Q: What does r2SCAN+rVV10 give for Ca2MgAs2 (Cmc2_1, no. 36) (remark: without LO-TO splitting)?
A: The ω_max(Γ) is 313 1/cm.

Q: What does r2SCAN give for Na3RhH6 (Pnma, no. 62)?
A: The one-dimensional rms displacement of Na atoms at 298 K is 0.150 Å, the one-dimensional rms displacement of Rh atoms at 298 K is 0.099 Å and the one-dimensional rms displacement of H atoms at 298 K is 0.195 Å.

Q: What does HSE06 + spin-orbit coupling give for holes in the valence band of Au2B2SeS3 (C2, no. 5)?
A: The Seebeck coefficient (1e+18 cm⁻³ doping, 300 K) is 432 μV K⁻¹, the Seebeck coefficient (1e+19 cm⁻³ doping, 300 K) is 240 μV K⁻¹, the Seebeck coefficient (1e+20 cm⁻³ doping, 300 K) is 95 μV K⁻¹ and the Seebeck coefficient (1e+21 cm⁻³ doping, 300 K) is 62 μV K⁻¹.

Task: estimate the r2SCAN+rVV10 result for CdGa4Sb4Se (R3m) (at 600 K).
Answer: median mean free path of heat carriers 45 nm, thermal-conductivity-weighted median phonon group velocity 2.0 km s⁻¹ and median relaxation time of heat-carrying phonons 22 ps